Computed values

Within PBEsol on rescaled r2SCAN geometries, a free-standing [100] NW (diameter 2.04 nm) of tungsten disilicide in #139 (wire stoichiometry W₂₆Si₅₂, 78 atoms in the 1D unit cell) (remark: not checked against measurements) is found to have an excess energy over the bulk crystal (0 K) of 0.483 eV/atom and an excess energy per nominal surface area (0 K) of 2.94 J/m².

Within DFT-r2SCAN, a freestanding 0.64 nm (111) film of tantalum carbide in #225 (5-atomic-layer slab with two Ta-terminated surfaces) (remark: not checked against measurements) is found to have an excess energy over the bulk crystal (0 K, surplus atoms referred to Ta metal) of 0.481 eV/atom and an excess energy per nominal surface area (0 K, surplus atoms referred to Ta metal) of 2.23 J/m².

A free-standing 1.19 nm thick (10-10) film of Re in P63/mmc (10 atomic layers, both faces Re-terminated and cut 0.80 Å above the next layer) was studied in DFT-r2SCAN (remark: not checked against measurements), where its excess energy over the bulk crystal (0 K) equals 0.470 eV/atom and its excess energy per nominal surface area (0 K) equals 3.06 J/m².

Within DFT-r2SCAN, a freestanding 3.95 nm (110) film of osmium monosilicide in #221 (thickness of 19 atomic planes) (remark: not checked against measurements) is found to have an excess energy over the bulk crystal (0 K) of 0.074 eV/atom and an excess energy per nominal surface area (0 K) of 1.86 J/m².

Within RPBE on rescaled r2SCAN geometries, a freestanding 0.46 nm (101̄0) film of Al₃Ir in #194 (4-atomic-layer slab with two Al-terminated surfaces) (remark: not checked against measurements; partly reconstructed from the ideal cut) is found to have an excess energy over the bulk crystal (0 K, surplus atoms referred to Al metal) of 0.520 eV/atom and an excess energy per nominal surface area (0 K, surplus atoms referred to Al metal) of 1.23 J/m².

Within DFT-r2SCAN, a free-standing 1.25 nm diameter [0001] nanowire of Pd2Al3 in P-3m1 (40 atoms per repeat, as Al24Pd16) (remark: not checked against measurements) is found to have an excess energy over the bulk crystal (0 K) of 0.511 eV/atom and an excess energy per nominal surface area (0 K) of 1.61 J/m².

Within PBEsol on rescaled r2SCAN geometries, a freestanding 2.45 nm (0001) film of ditantalum nitride in #164 (15 atomic layers, Ta termination top and bottom, bulk-truncated d_12(Ta–N) = 1.26 Å) (remark: not checked against measurements) is found to have an excess energy over the bulk crystal (0 K) of 0.216 eV/atom and an excess energy per nominal surface area (0 K) of 3.20 J/m².

A free-standing 3.04 nm thick (112) film of TaP in I41md (28 atomic layers, unlike faces with the top one Ta-terminated) was studied in PBEsol on rescaled r2SCAN geometries (remark: not checked against measurements), where its excess energy over the bulk crystal (0 K) equals 0.163 eV/atom and its excess energy per nominal surface area (0 K) equals 2.55 J/m².